Calculated properties

1. Cs2SrZn2S4 (C2/m), (010)-oriented surface, slab thickness = 6.1 Å: r2SCAN+D3(BJ)-ATM electron affinity χ 2.24 eV
2. Ca2HgI4 (R-3m), 2D sheet, 2 layers thick: HSE06 electron affinity χ 2.50 eV
3. VAlO3 (P21/m), (110) surface, 10.4 Å film: HSE06 (remark: not the ground state) electron affinity χ 3.22 eV
4. ZnHfN2 (R-3m), (11-20)-oriented surface, slab thickness = 5.0 Å: vdW-DF3-opt1 electron affinity χ 3.15 eV
5. barium pyroselenite (BaSe2O5) (C2/c), 2D sheet, 1 monolayer: PBEsol+D3 electron affinity χ 2.81 eV
6. Mg2CuAs2O8 (P-1), (001)-oriented surface, slab thickness = 12.4 Å: PBEsol electron affinity χ 6.07 eV
7. Pd2SeS3 (Pc), sheet, 2 layers: rVV10 electron affinity χ 4.95 eV
8. anti-Ruddlesden-Popper Na4OI2, (100)-oriented surface, slab thickness = 6.9 Å: MS-PBEl electron affinity χ 1.94 eV